Mg monomer on Rh(111)
functional: r²SCAN+rVV10
remark: this method missed its lab check on metal adatoms; the slab's magnetism may be an artefact
adatom adsorption energy, E<sub>ads</sub> = E(slab+atom) − E(slab) − E(atom): -2.827 eV